Computed values

crystal  system  method  remark  result
amorphous multicomponent oxide with In, Ga and Zn cations in a mole ratio of 1:4:1  Ga atom (bonded to 5 O; to 4 O without the defect; 3.70 Å from the defect) at an O vacancy (charge +2; the missing O was bonded to 1 In and 2 Ga; nearest metals Ga at 1.7 Å, Ga at 2.1 Å, In at 2.8 Å, Zn at 3.0 Å and Ga at 3.4 Å)  r2SCAN  not checked against measurements; a learned potential made the glass; without the cell's charged background, about 0.2 eV higher per unit of positive charge; with the core hole its sign may differ  Ga 1s XPS binding energy shift (initial-state approximation) referenced to the mean of all Ga sites in the defect-free film 0.72 eV; initial-state Ga 1s core-level shift (CLS) from the same atom's binding energy in the pristine structure 0.01 eV
amorphous InGaZnO4 cooled from the melt at 270 K/ps  In atom (bonded to 4 O; 3.57 Å from the defect) at an O vacancy (charge +2; the missing O was bonded to 2 In, 1 Ga and 1 Zn; nearest metals In at 2.3 Å, Zn at 2.5 Å, In at 3.0 Å, Ga at 3.3 Å and Ga at 3.4 Å)  LAK on r2SCAN geometries  such values missed their lab check, which had only other elements; a learned potential made the glass; includes a lasting rearrangement of the glass  ¹¹⁵In NQCC (C_Q) -125 MHz
gaseous SnH3Br  -  PBE0-D3(BJ)  -  molecular dipole moment 2.28 D; ε_HOMO -8.15 eV; theoretical HOMO–LUMO gap 6.94 eV; E_ZPE 54.9 kJ mol⁻¹; standard molar entropy at 298 K 288 J/(mol K); harmonic wavenumber of the strongest infrared band 687 cm^-1
adsorbed Co monomer on the p(2×2) buckled-dimer phase of clean Si(100)  -  r2SCAN+rVV10  this method missed its lab check on barriers; the search for paths was incomplete; the adatom is metastable, as it's lower once it enters or rearranges the surface; it may sink or react before it hops; it lies within the top layers, so is no ordinary adatom; assumes that the spin changes freely along the path  lowest hopping diffusion barrier 0.695 eV
elementary step Ta((CH3)3CNH2)(NH2)* → Ta(NH2)* + (CH3)3CNH2* over ε-TaN(10-11) with N termination  -  RPBE//rev-vdW-DF2  -  forward barrier E_a,fwd, referenced to the adsorbed reactant 1.18 eV
NF3 adsorbed on fluorinated rutile TiO2(110) with 5.2 terminal and 5.2 bridging F per nm²  undissociated, 0.87 molecules/nm²  r2SCAN+rVV10  the surface is metastable, as it has a lower form  shortest non-bonded adsorbate F to surface Ti distance 3.68 Å; largest F-N bond length change upon adsorption 0.004 Å
CH2NH adsorbed on the Co/Si-terminated CoSi(100) surface  -  optB88-vdW//rev-vdW-DF2  the same calculation in rev-vdW-DF2 missed its lab check on binding energies  adsorption free energy in the harmonic approximation at 200 °C and 10 Pa -0.54 eV; adsorption free energy in the harmonic approximation at 300 °C and 10 Pa -0.27 eV; adsorption free energy in the harmonic approximation at 400 °C and 10 Pa 0.00 eV
bare (0001) face of ruthenium  reaction Ta(NMe2)5 → C10H29N5Ta* + H* (by C-H scission; Ta(NMe2)5 = pentakis(dimethylamido)tantalum) at a full inhibitor layer of acetic acid (bound by AcOH → C2H3O2* + ½ H2; 7.6 per nm²), less one molecule per cell,, 1.57 nm² supercell  rev-vdW-DF2//r2SCAN+rVV10  not checked against measurements; a product has no bond to the surface, and might desorb  E(adsorbed products) − E(separated reactants) 0.35 eV
wurtzite AlN alloyed with Mg and Hf at 16.7% and 16.7% of the cation sites, respectively  (0001) thin film under +1% biaxial strain, one quasirandom Al32Mg8Hf8N48 supercell  r2SCAN+rVV10  -  CN_eff(N) 3.8; mean bond distance of N to its bonded neighbours 1.948 Å
cubic diamond (C)  F_i, +1 charge state, 1 × 10²⁰ defects per cm³, at 300 K within the relaxation time approximation, excluding scattering by free carriers  r2SCAN + T-matrix and Boltzmann transport  this method missed its lab check on dopants that give free carriers; rough, as an atom is too loosely held to be harmonic  frequency below which phonons carry 50% of the heat 7.4 THz; phonon mean free path Λ corresponding to a normalized cumulative thermal conductivity of 50% 860 nm
slab model of the monoclinic ZrO2 (-101) surface (P21/c, free-standing, 8 cation layers)  1 × (O → 2 F) per face per cell, cell area 35 Å²  PBEsol on r2SCAN+rVV10 geometries  not checked against measurements  E_surf (mean of both faces, relative to the crystal and free HF and H2O at 0 K) 0.2 J m⁻²; ΔE vs. bulk m-phase (P21/c) and free HF and H2O at 0 K 60.7 meV per cation; formation energy of the F-substituted slab from the clean slab and HF with loss of H2O, per O replaced by 2 F (negative if favourable) -2.476 eV; unsigned vacuum potential jump ΔV_vac between opposite faces 0.00 eV
surface reaction CH3C* + O* ⟶ CH2C* + OH* on the Pt(111) slab  -  harmonic transition-state theory on RPBE//rev-vdW-DF2  -  log10 k_fwd (s⁻¹ per site, unit coverages) at 200 °C -2.9; log10 k_fwd (s⁻¹ per site, unit coverages) at 300 °C -0.1; log10 k_fwd (s⁻¹ per site, unit coverages) at 400 °C 1.8; log10 of the reverse rate constant in s⁻¹ at 300 °C, per site at unit coverages 4.3